First-principles data

compound; space group; case; theory; remark; result
amorphous oxide of In and Ga in the atomic ratio 2:1; -; "O atom (bonded to 2 In and 1 Ga; 3.44 Å from the defect) at interstitial H (charge -1; as a hydroxyl; nearest metals In at 2.4 Å, In at 2.5 Å, In at 2.6 Å, Ga at 2.8 Å and In at 3.1 Å)"; LAK on r2SCAN geometries; "such values missed their lab check; a learned potential made the glass; the structure isn't a minimum in HSE06; it may ionize in a larger cell; metals trap two of the electrons, and in HSE06 such forms are almost never as stable as charge +1"; ¹⁷O quadrupole coupling constant (C_Q) 2.86 MHz
the gas-phase dissociation RuF2 → RuF + F; -; -; r2SCAN-D4//ωB97X-D3(BJ); not checked against measurements; bond dissociation energy (BDE) at 0 K 5.44 eV
elementary step Si2H6(ads) + Br(ads) → SiH3SiH2(ads) + HBr(ads) on C54-TiSi2(111) with Si termination; -; -; optB88-vdW//rev-vdW-DF2; the same calculation in rev-vdW-DF2 missed its lab check; transition-state energy relative to the separately adsorbed reactants 1.06 eV
ZrO2; P42/nmc; N on O's site, in the growth that favours it most, with chemical potentials relative to the elements of -1.03 eV for N and -4.07 eV for O; r2SCAN with HSE06 band edges; "an unsure finite-size correction; not checked against measurements"; E_f(q = +5, EF = E_VBM) -7.55 eV
rearranged, initially bare β-Ga2O3(010) with 7.3 O/nm² each replaced by 2 Cl; -; 1.37 nm² supercell; HSE06//r2SCAN+rVV10; a rebuilt layer, which a real surface needn't reach; change in vacuum level on surface modification, aligned to the potential in the slab interior 0.61 eV
Ta-decorated Σ5 (310)[001] symmetric tilt grain boundary in bcc Mo; -; solute in place of Mo, solute density per area 6.37 nm⁻²; r2SCAN; the solute's site lies off the boundary plane; "d_min(Ta-Mo) 2.72 Å; shortest Ta-Ta contact 3.15 Å; QTAIM (Bader) atomic charge of the Ta solute 0.60 e; Δδn (normal expansion, relative to clean GB) 0.11 Å"
N-terminated rock-salt TaN(111) / L12 Al3Sc(111) junction; -; stacking from bottom to top, 13:4 coincidence cell, strain ≤ 1.6%, close-packed rows rotated by 14° from one crystal to the next; r2SCAN + Landauer transport; "this method missed its lab check on sharp joins of pure metals; an idealized interface; a lower structure may exist"; "specific resistance 3.88 fΩ m²; average electron reflection probability R from the lower TaN side 88.2 %; average electron reflection probability on incidence from the upper Al3Sc 63.7 %; area-normalised Landauer conductance, G/A 0.1958 ×10¹⁵ S/m²"
4-layer WSe2 with AbA BaB AcA CaC stacking; -; stacking notation starts at the bottom, capitals mark anions; rev-vdW-DF2; not checked against measurements; "a (constrained to the monolayer lattice constant aML) 3.299 Å; interlayer binding energy per interface 22.87 meV/Å²; Δφ (electrostatic potential in vacuum, above minus below) -53.4 mV; vertical 2D polarization (up is positive) -0.473 pC/m"
1T-HfS2; -; As at the Hf position, chemical potentials referenced to the elemental phases; HSE06; "a hybrid suits this metal reservoir poorly; not checked against measurements"; "formation energy with the Fermi level at midgap 5.47 eV; equilibrium charge state for a mid-gap Fermi level -1 e; E_f(q = 0, EF = E_VBM) 6.03 eV; E_f(q = -1, EF = E_VBM) 6.39 eV"
R3m-phase InGaZnO4 doped on the Ga site at Tl/(Tl + Ga) = 25 at.% (3.1×10²¹ Tl atoms/cm³); -; crystal with separate Ga and Zn layers, neutral dopants in a periodic supercell, undoped r2SCAN lattice parameters, without SOC; LAK on r2SCAN geometries; not checked against measurements; number of mobile carriers per dopant in the bands of the host 0.00
the gas-phase dissociation PH(iPr) → P(iPr) + H; -; -; ωB97M-V//ωB97X-D3(BJ); not checked against measurements; bond dissociation energy (BDE) at 0 K 3.27 eV
clean Cu(111) vs. SiOCH modelled as methylated a-SiO2 with 2.8 Si-CH3/nm² and 1.4 OH/nm²; -; "initial uptake of bis(ethylcyclopentadienyl)ruthenium after the inhibitor acetic acid (100 Pa; a full layer wherever it stays), at 10 Pa precursor"; transition-state theory on optB88-vdW//r2SCAN+rVV10 (no better than guessing on published processes); "r2SCAN+rVV10 missed its lab check on sticking probabilities; first steps on ideal surfaces, not a film's selectivity; one patch of a glass that a learned potential made; the slab may have a lower form; this approach missed its lab check on selectivity; uptake on Cu(111) is rough"; "log10 of the Cu(111)/SiOCH uptake rate ratio at 150 °C -22.0; log10 of the Cu(111)/SiOCH uptake rate ratio at 250 °C -18.7; log10 of the Cu(111)/SiOCH uptake rate ratio at 350 °C -16.4"